Computed values

At the DFT (r2SCAN) level, KCd4V3O12 (space group Cc) shows a me* (DOS) of 4.8 m_0, an effective density of states for electrons at T = 300 K of 2.7e+20 per cm³, a ΔE to next CB of 0.17 eV, an effective mass of holes of 4.0 m_0, an effective hole mass for density of states calculations of 4.7 m_0 and an effective density of states in the valence band at 300 K of 2.5e+20 per cm³.
At the r²SCAN+rVV10 level, Fr2LiEuBr6 (space group Fm-3m) shows a me* (DOS) of 5.4 m_0, an effective density of states for electrons at T = 300 K of 3.2e+20 per cm³, an energy difference from the first conduction band to the next with the same spin of 4.20 eV, an effective mass of holes of 2.4 m_0, an effective hole mass for density of states calculations of 7.1 m_0 and an effective density of states in the valence band at 300 K of 4.7e+20 per cm³.
At the DFT (r2SCAN) level, Bi₂AuNpO₈ (space group P1̄) shows a me* (DOS) of 31 m_0, an effective density of states for electrons at T = 300 K of 4.4e+21 per cm³, a ΔE to next CB of 0.46 eV, an effective mass of holes of 1.6 m_0, an effective hole mass for density of states calculations of 2.6 m_0 and an effective density of states in the valence band at 300 K of 1.1e+20 per cm³.
According to DFT (r2SCAN), ThTeO5 (space group C2/c) has a me* (DOS) of 0.52 m_0, an effective density of states for electrons at T = 300 K of 9.5e+18 per cm³, a ΔE to next CB of 1.58 eV, an effective mass of holes of 2.8 m_0, an effective hole mass for density of states calculations of 2.9 m_0 and an effective density of states in the valence band at 300 K of 1.2e+20 per cm³.